InSb3STe5 (Cm) was studied in PET-OMAD-S+D3(BJ) (machine-learned potential), where its volume equals 28.0 Å³/atom. Within DFT-LDA, the (1 0 0) facet of Cs2IrCl4Br2 (I4/mmm) (7.4 Å film) is found to have a magnetic moment of 0.11 μB per atom. Within hybrid DFT (HSE06), the (100) surface of TaCo2Al5 (I4/mmm) (7.8 Å film) is found to have a theoretical E_g of 0.00 eV. The (311) surface of L12 Fe3Pt (Pm-3m) (5.5 Å film) was studied in DFT (PBEsol), where its WF equals 4.54 eV. Within DFT (r2SCAN), a neutral oxygen vacancy in SrFeO6I (P312) (27-atom cell) (remark: not the ground state; doubtful: two programs disagree under PBEsol) is found to have a net magnetic moment of the simulation cell (spin only) of 15 μB and a maximum atom-resolved spin moment of 4.011 μB. Within r²SCAN+SOC, a neutral Au-on-In antisite (next to 3 Ag, 5 Au and 2 In) in Au3Ag2In3 (C2/m) (24-atom cell) is found to have a N(E) within ~0.4 eV of E_F of 0.310 states/eV per atom. Within SevenNet-0 (machine-learned potential), a neutral strontium vacancy in Sr2ZnGa3Al4 (P-4m2) (40-atom cell, from the pure elements) is found to have a defect formation enthalpy ΔH_f of 2.13 eV. NaMg2AlSeS3 (Cm) was studied in PET-MAD-S 1.6 (machine-learned potential), where its Hill shear modulus equals 17.04 GPa, its Young's modulus (Voigt–Reuss–Hill average) equals 45.76 GPa, its isotropic Poisson ratio (VRH) equals 0.343, its v_L (polycrystal) equals 5.439 km/s, its polycrystalline shear wave velocity equals 2.662 km/s and its elastic-constant Debye temperature T_D equals 310.2 K. Within DFT (PBEsol), Pb4CdS5 (Immm) is found to have a polycrystalline shear wave velocity of 1.925 km/s and an elastic-constant Debye temperature T_D of 220.6 K. Within DFT (r2SCAN), InGa2AlAs4 (I-42m) is found to have a theoretical largest energy gap near the Fermi level of 0.998 eV and a theoretical HOMO-LUMO gap of 0.998 eV. Within PBEsol+DMFT, a (001) film of MgRuO4 (about 8 Å thick ({101} on the underlying tetragonal axes), with Se for the outermost O) is found to have a theoretical E_g of 0.00 eV. La2YScO6 (P-6m2) was studied in DFT (PBEsol), where its theoretical E_g equals 1.59 eV. The (1 0 0) facet of dittmarite-type KH2NiPO5 (5.5 Å film) was studied in hybrid DFT (HSE06), where its ionization potential equals 6.55 eV. Within DFT (r2SCAN), a (100) film of Pt4In (about 9 Å thick ({310} on the underlying cubic axes), with Ni for the outermost Pt) is found to have a magnetic moment of 0.23 μB per atom. Within hybrid DFT (HSE06), the (0 0 1) facet of V3Zn2N (P4132) (8.1 Å film) is found to have a theoretical E_g of 0.00 eV. Within DFT (PBEsol), In5Sn2 (C2/m) is found to have a N(E) within ~0.4 eV of E_F of 0.483 states/eV per atom. Within HISS, Rb2TeO2F4 (C2/m) is found to have a theoretical E_g of 6.24 eV. The (11-20) facet of RbCrSe2 (P-3m1) (7.6 Å film) was studied in hybrid DFT (HSE06), where its ionization potential equals 3.95 eV. Within hybrid DFT (HSE06), IrAgCu6 (P4/mmm) is found to have a N(E) within ~0.4 eV of E_F of 0.308 states/eV per atom. Within DFT (r2SCAN), a neutral germanium vacancy in GeSi5 (P2) (48-atom cell) is found to have an average outward displacement of the defect's nearest neighbors of -0.267 Å and a maximum atomic displacement in the host lattice of 0.382 Å. Within TASK, YSc2GaO (Cmcm) is found to have a theoretical E_g of 0.00 eV. A neutral Mg-on-In antisite in Mg2NbIn (P4/mmm) (32-atom cell, from the pure elements) was studied in AM05 (remark: doubtful: it includes the strain energy of another functional's geometry), where its defect formation enthalpy ΔH_f equals 0.76 eV. Ag substituting for Pd in Pd2Sn4Sb (R-3m) (1 in 8) was studied in DFT (r2SCAN), where its substitution energy equals 1.30 eV. Within DFT (r2SCAN), the (1 0 0) facet of CaPtAl (Pnma) (7.1 Å film) is found to have a WF of 4.19 eV.